CCSD(T) with measured sublimation enthalpies run on reaction Rh(C2H4)2(acac)(g) + 3/2 N2H4(g) → Rh(s) + 2 C2H4(g) + 3 HCN(g) + 2 CO(g) + 5 H2(g), acac: acetylacetonate finished: reaction enthalpy at 298 K = 3.92 eV